compound; symmetry; functional; bulk modulus [GPa]
As1 Au1 Pb1; P3m1; PET-OMAD-S (machine-learned potential); 52
Al2 As6 B1 Ga3; P3m1; GFN1-xTB (tight binding); 71
ZnLaAg2; R-3m; PET-OMAD-S (machine-learned potential); 63
Au1 Cl1 Cs1 Rb1; F-43m; PBEsol; 16